Simulation summary

Calculations on VW in Cmmm ((001) biaxial strain, ε = -4.5%) with PBE yield a lattice parameter a of 2.958 Å, a cell length b of 4.251 Å, a cell length c of 4.513 Å, a mass density of 13.74 g/cm3, an average nearest-neighbour interatomic distance of 2.589 Å and a shortest bond length from W to its first coordination sphere of 2.589 Å.